Calculated properties

When Ca3Bi2Sb (space group P63/mcm) is calculated with DFT (r2SCAN), the ΔE_f is -1.0 eV/atom.

We ran hybrid DFT (HSE06) on AgZn₂InS₄ (space group Pmn2₁, no. 31) and found that its ΔE_f is -0.8 eV/atom.

We ran r2SCANh on CrAs₂O₇ (space group P1, no. 1) and found that its ΔE_f is -1.5 eV/atom.

When RbCu₂As₄ (space group P4₂/mmc, no. 131) is calculated with r2SCAN+rVV10, the ΔE_f is -0.1 eV/atom.

When Pd3Se5Cl (space group P-1) is calculated with r2SCAN+rVV10, the ΔE_f is -0.4 eV/atom.

When C₅H₂N₃Cl (space group P1, no. 1) is calculated with r2SCAN+D4, the ΔE_f is 0.2 eV/atom.

When LiAlSi (space group F-43m) is calculated with DFT (r2SCAN), the ΔE_f is -0.1 eV/atom.

When Li₆Al₃As (space group P3̄m1, no. 164) is calculated with DFT-PBE, the ΔE_f is -0.4 eV/atom.

We ran DFT (r2SCAN) on LiMn2AsS (space group P4/nmm) and found that its ΔE_f is -0.8 eV/atom.

When Ir3Se5I (space group Cm) is calculated with r2SCAN+D4, the ΔE_f is -0.3 eV/atom.

When YbAlO₃ (space group Pnma, no. 62) is calculated with hybrid DFT (HSE06), the ΔE_f is -3.3 eV/atom.

When MnSnO₃(OH) (space group Cc, no. 9) is calculated with r2SCAN+rVV10, the ΔE_f is -1.8 eV/atom.